Calculated properties

## diamond cubic Si, nickel interstitial next to a substitutional zinc dopant, charge -1, spin 1/2, about Cs symmetry, nucleus: Si with 4 Si at 2.33 to 2.45 Å and 1 Ni at 2.34 Å, 2.34 Å from the atom with the most spin, mean of 2 alike
DD-PBE0 on HSE06 geometries results
remark: the isotropic part lacks core polarization
isotropic part of the ²⁹Si hyperfine tensor: 15.4 MHz
axial component b of the ²⁹Si hyperfine tensor (A∥ = a + 2b): 0.83 MHz

## β-SiC, carbon-site oxygen next to antisite carbon on the silicon sublattice, 3C polytype, charge +1, spin 1/2, about C3v symmetry, nucleus: Si with 4 C at 1.87 to 1.94 Å, 3.05 Å from the atom with the most spin, mean of 6 alike
PBEsol on HSE06 geometries results
remark: the isotropic part lacks core polarization
isotropic part of the ²⁹Si hyperfine tensor: -8.00 MHz
axial component b of the ²⁹Si hyperfine tensor (A∥ = a + 2b): -1.63 MHz

## theta-Al2O3, aluminum-site silicon next to aluminum-site magnesium, charge +1, spin 1/2, on the Al site with 4 O at a mean 1.77 Å and the Al site with 6 O at a mean 1.93 Å, about C1 symmetry, nucleus: Si with 4 O at 1.62 to 1.67 Å, part of the defect, 4.38 Å from the atom with the most spin
DD-PBE0 on HSE06 geometries results
remark: HSE06, which gave the structure, may spread the hole too far; the isotropic part lacks core polarization
isotropic part of the ²⁹Si hyperfine tensor: 0.09 MHz
axial component b of the ²⁹Si hyperfine tensor (A∥ = a + 2b): -0.22 MHz

## β-Si3N4, silicon-site bismuth, charge 0, spin 1/2, about Cs symmetry, nucleus: Si with 4 N at 1.71 to 1.73 Å, 4.22 Å from the atom with the most spin, mean of 2 alike
DFT-HSE06 results
remark: this charge is never the stable one; the isotropic part lacks core polarization
isotropic part of the ²⁹Si hyperfine tensor: -6.21 MHz
axial component b of the ²⁹Si hyperfine tensor (A∥ = a + 2b): -0.45 MHz

## tetragonal HfSiO4 in I41/amd, hafnium-site cobalt, charge -1, spin 2, about C2v symmetry, nucleus: Si with 4 O at 1.61 to 1.62 Å, 2.79 Å from the atom with the most spin
DD-PBE0 on HSE06 geometries results
remark: the isotropic part lacks core polarization
isotropic part of the ²⁹Si hyperfine tensor: 2.90 MHz
axial component b of the ²⁹Si hyperfine tensor (A∥ = a + 2b): -0.57 MHz